DFT results

Calculations on rhombohedral Pb3MgS2Se2 (R3m, rhombohedral) with PET-MAD-S 1.6 (machine-learned potential) yield a shear modulus (Hill average) of 26.62 GPa, a Young's modulus (Hill average) of 68.88 GPa, an elastic constant C11 of 83.21 GPa, an elastic constant C12 of 37.31 GPa, an elastic constant C13 of 43.11 GPa and an elastic constant C33 of 88.20 GPa.
With DFT-PBEsol, we obtain for trigonal Rb3ClBr2 (P-3m1, trigonal) (same cell size and shape as Cs3ClBr2) a shear modulus (Hill average) of 5.04 GPa, a Young's modulus (Hill average) of 11.85 GPa, an elastic constant C11 of 12.69 GPa, an elastic constant C12 of 2.84 GPa and an elastic constant C13 of 2.72 GPa.
With DFT-r2SCAN, we obtain for monoclinic CdPb3SSe3 (Cm, monoclinic) a shear modulus (Hill average) of 23.28 GPa, a Young's modulus (Hill average) of 60.79 GPa, a Poisson's ratio (Hill average) of 0.305, a longitudinal speed of sound in a polycrystal of 3.290 km/s and a transverse speed of sound in a polycrystal of 1.741 km/s.
Calculations on Ga4Al3P2As5 (Imm2) with PET-MAD-S 1.6 (machine-learned potential) yield a shear modulus (Hill average) of 42.07 GPa, a Young's modulus (Hill average) of 104.8 GPa, a Poisson's ratio (Hill average) of 0.246, a Vickers hardness (empirical estimate) of 6.352 GPa, a longitudinal speed of sound in a polycrystal of 5.407 km/s and a transverse speed of sound in a polycrystal of 3.139 km/s.
With PET-OMat-S (machine-learned potential), we obtain for monoclinic YNiIn intermetallic (C2/m, monoclinic) a shear modulus (Hill average) of 29.80 GPa, a Young's modulus (Hill average) of 78.97 GPa, an energy relative to the P-62m structure of 37.19 meV/atom, a Poisson's ratio (Hill average) of 0.325, a longitudinal speed of sound in a polycrystal of 4.067 km/s and a transverse speed of sound in a polycrystal of 2.072 km/s.
With SevenNet-0 (machine-learned potential), we obtain for MgY2SiN4 (I-42m) a shear modulus (Hill average) of 40.98 GPa, a Young's modulus (Hill average) of 110.4 GPa, an elastic constant C11 of 175.9 GPa, an elastic constant C12 of 98.29 GPa, an elastic constant C13 of 101.3 GPa and an elastic constant C33 of 138.0 GPa.
Calculations on trigonal Be7CdS5Se3 (P3m1, trigonal) with SevenNet-0 (machine-learned potential) yield a shear modulus (Hill average) of 34.30 GPa, a Young's modulus (Hill average) of 88.73 GPa, an elastic constant C11 of 115.7 GPa, an elastic constant C12 of 45.82 GPa, an elastic constant C13 of 43.54 GPa and an elastic constant C33 of 150.8 GPa.
With SevenNet-0 (machine-learned potential), we obtain for triclinic ordered CsAl0.5In0.5C2O6 (P-1, triclinic) a shear modulus (Hill average) of 20.14 GPa, a Young's modulus (Hill average) of 51.99 GPa, a Poisson's ratio (Hill average) of 0.291, a longitudinal speed of sound in a polycrystal of 4.361 km/s, a transverse speed of sound in a polycrystal of 2.369 km/s and an elastic Debye temperature of 319.2 K.
With MACE-MPA-0 (machine-learned potential), we obtain for orthorhombic ordered Mg0.25Cd0.25Zn0.5O (Pmm2, orthorhombic) a shear modulus (Hill average) of 33.92 GPa, a Young's modulus (Hill average) of 92.15 GPa, a Poisson's ratio (Hill average) of 0.358, a longitudinal speed of sound in a polycrystal of 5.459 km/s, a transverse speed of sound in a polycrystal of 2.564 km/s and an elastic Debye temperature of 362.4 K.
With MACE-MPA-0 (machine-learned potential), we obtain for tetragonal lanthanum hafnium rhodium germanide (La2HfRh4Ge3) (P-4m2, tetragonal) a shear modulus (Hill average) of 35.09 GPa, a Young's modulus (Hill average) of 95.55 GPa, an elastic constant C11 of 154.2 GPa, an elastic constant C12 of 78.12 GPa, an elastic constant C13 of 103.7 GPa and an elastic constant C33 of 162.0 GPa.
With PET-OMat-S (machine-learned potential), we obtain for Hf2Cu2PbSiAs2 (P-4m2) a shear modulus (Hill average) of 49.88 GPa, a Young's modulus (Hill average) of 131.1 GPa, an elastic constant C11 of 193.5 GPa, an elastic constant C12 of 87.50 GPa, an elastic constant C13 of 85.64 GPa and an elastic constant C33 of 159.9 GPa.
Calculations on NiAuSn4 (P4/mmm) with PET-OMat-S (machine-learned potential) yield a shear modulus (Hill average) of 12.63 GPa, a Young's modulus (Hill average) of 35.68 GPa, an elastic constant C11 of 88.68 GPa, an elastic constant C12 of 63.92 GPa, an elastic constant C13 of 53.12 GPa and an elastic constant C33 of 93.50 GPa.
Calculations on triclinic AlGa2B2As5 (P1, triclinic) with MACE-MPA-0 (machine-learned potential) yield a shear modulus (Hill average) of 36.22 GPa, a Young's modulus (Hill average) of 93.04 GPa, a highest zone-centre vibration of the computed cell of 428.3 cm⁻¹, an energy relative to the Cm order with 42% unlike pairs of -2.452 meV/atom, a Poisson's ratio (Hill average) of 0.284 and a Vickers hardness (empirical estimate) of 5.469 GPa.
Calculations on tetragonal MoPt4Ni3 intermetallic (I4/mmm, tetragonal) with EAM (force field) yield a shear modulus (Hill average) of 52.22 GPa, a Young's modulus (Hill average) of 144.5 GPa, an elastic constant C11 of 253.3 GPa, an elastic constant C12 of 184.5 GPa, an elastic constant C13 of 193.5 GPa and an elastic constant C33 of 223.9 GPa.
With PET-MAD-S 1.6 (machine-learned potential), we obtain for Al7P2Bi3Sb2 (Cm) a shear modulus (Hill average) of 31.12 GPa, a Young's modulus (Hill average) of 78.27 GPa, a Poisson's ratio (Hill average) of 0.257, a longitudinal speed of sound in a polycrystal of 4.451 km/s, a transverse speed of sound in a polycrystal of 2.544 km/s and an elastic Debye temperature of 278.3 K.
Calculations on rhombohedral bismuth bromide (BiBr3) (R-3, rhombohedral) with DFT (LDA) yield a shear modulus (Hill average) of 6.59 GPa, a Young's modulus (Hill average) of 16.98 GPa, an elastic constant C11 of 22.51 GPa, an elastic constant C12 of 10.50 GPa and an elastic constant C13 of 7.85 GPa.
With PET-OMat-S (machine-learned potential), we obtain for Sr2Au2InGa5 (C2) (on the lattice of Sr2Zn2InGa5) a shear modulus (Hill average) of 20.77 GPa, a Young's modulus (Hill average) of 55.75 GPa, a Poisson's ratio (Hill average) of 0.342, a longitudinal speed of sound in a polycrystal of 3.358 km/s, a transverse speed of sound in a polycrystal of 1.644 km/s and an elastic Debye temperature of 195.3 K.
Calculations on tetragonal MnCo2Al intermetallic (P4/mmm, tetragonal) with PET-OMat-S (machine-learned potential) yield a shear modulus (Hill average) of 97.09 GPa, a Young's modulus (Hill average) of 247.7 GPa, a highest zone-centre vibration of the computed cell of 385.2 cm⁻¹, an energy relative to the Fm-3m order of 27.44 meV/atom, a Poisson's ratio (Hill average) of 0.276 and a longitudinal speed of sound in a polycrystal of 6.602 km/s.
Calculations on orthorhombic Ba2HgBi2 intermetallic (Ibam, orthorhombic) with SevenNet-l3i5 (machine-learned potential) yield a shear modulus (Hill average) of 3.44 GPa, a Young's modulus (Hill average) of 9.85 GPa, a Poisson's ratio (Hill average) of 0.431, a longitudinal speed of sound in a polycrystal of 1.987 km/s, a transverse speed of sound in a polycrystal of 0.691 km/s and an elastic Debye temperature of 67.74 K.
Calculations on tetragonal lithium cadmium gallium telluride (LiCd2GaTe4) (I-42m, tetragonal) (same cell size and shape as LiCd2InTe4) with DFT-PBEsol yield a shear modulus (Hill average) of 13.55 GPa, a Young's modulus (Hill average) of 34.95 GPa, an elastic constant C11 of 38.54 GPa, an elastic constant C12 of 20.82 GPa and an elastic constant C13 of 22.23 GPa.
Calculations on trigonal MnSrTeO6 (P312, trigonal) with SevenNet-0 (machine-learned potential) yield a shear modulus (Hill average) of 38.75 GPa, a Young's modulus (Hill average) of 100.8 GPa, an elastic constant C11 of 176.2 GPa, an elastic constant C12 of 79.38 GPa, an elastic constant C13 of 48.70 GPa and an elastic constant C33 of 99.42 GPa.
With SevenNet-l3i5 (machine-learned potential), we obtain for FeCuSi (Cmcm) a shear modulus (Hill average) of 13.21 GPa, a Young's modulus (Hill average) of 38.19 GPa, a Poisson's ratio (Hill average) of 0.445, a longitudinal speed of sound in a polycrystal of 4.434 km/s, a transverse speed of sound in a polycrystal of 1.392 km/s and an elastic Debye temperature of 206.3 K.
Calculations on monoclinic In5BAs6 (Pm, monoclinic) with PET-OMAD-S (machine-learned potential) yield a shear modulus (Hill average) of 25.43 GPa, a Young's modulus (Hill average) of 66.68 GPa, a Poisson's ratio (Hill average) of 0.311, a Vickers hardness (empirical estimate) of 3.840 GPa, a longitudinal speed of sound in a polycrystal of 4.059 km/s and a transverse speed of sound in a polycrystal of 2.126 km/s.
With MACE-MPA-0 (machine-learned potential), we obtain for CuIn2SbSe2 (I-4m2) a shear modulus (Hill average) of 17.64 GPa, a Young's modulus (Hill average) of 46.93 GPa, an elastic constant C11 of 76.10 GPa, an elastic constant C12 of 27.23 GPa, an elastic constant C13 of 38.76 GPa and an elastic constant C33 of 54.93 GPa.